DFT results

r2SCAN+rVV10 predicts that La3RbSe4 [P63/mmc] has a net magnetic moment of 0.0 μB/atom.

HSEsol predicts that Ba5Bi2O2 [P4/mmm] has a net magnetic moment of 0.0 μB/atom.

r2SCAN gives TiO [P-62m] a resistivity at 300 K of a square wire 8 nm wide in r2SCAN, with any correction for spin-orbit coupling of 68.0 μΩ cm, a Drude lifetime of the electrons at 300 K in r2SCAN, with any correction for spin-orbit coupling of 53.1 fs, a phonon-limited resistivity at 77 K by Ziman's formula of 1.69 μΩ cm, a plasma energy in r2SCAN, with any correction for spin-orbit coupling of 1.93 eV, a rise of the phonon-limited resistivity with temperature at 300 K in r2SCAN, with any correction for spin-orbit coupling of 0.453 % per K and a ratio of the highest to the lowest resistivity by direction in r2SCAN, with any correction for spin-orbit coupling of 1.14.

r2SCAN predicts that InGa2AlO6 [C2/c] has a net magnetic moment of 0.0 μB/atom.

PBEsol gives Al2GeMgN4 [Pmn21] (temperature: 300) a lattice thermal conductivity in its best direction at 300 K by the Boltzmann equation in PBEsol of 81.22 W/(m K), a mean lattice thermal conductivity with one isotope of each element at 300 K by the Boltzmann equation in PBEsol of 86.17 W/(m K), a share of the heat-carrying phonons' scattering that is by four-phonon collisions at 300 K by the Boltzmann equation in PBEsol of 1.9 %, a free path beyond which half of the heat is carried at 300 K by the Boltzmann equation in PBEsol of 312.3 nm, a lattice thermal conductivity along a at 300 K by the Boltzmann equation in PBEsol of 81.22 W/(m K) and a lattice thermal conductivity along b at 300 K by the Boltzmann equation in PBEsol of 74.39 W/(m K).

r2SCAN gives AgZn7 [Fm-3m] a density of 8.07 g/cm³, an energy above competing phases of 51 meV/atom, a cohesive energy of 1.62 eV/atom and a states at Fermi level of 0.31 per eV per atom.

r2SCAN gives the (1 0 0) PtTi2 surface [Fd-3m] a surface energy of 2.2 J/m2.

r2SCAN gives Rh3Sn2 [P-3m1] a density of 10.17 g/cm³, an energy above competing phases of 72 meV/atom, a cohesive energy of 4.88 eV/atom and a states at Fermi level of 0.28 per eV per atom.